## MnPt4Cd3 (Pmmm), cell parameters taken from MnPt4Zn3
HSE06 results
theoretical bandgap energy: 0.0 eV

## Zr3PtGa5 (P-62m)
GGA-PBEsol results
heat of formation: -0.7 eV/atom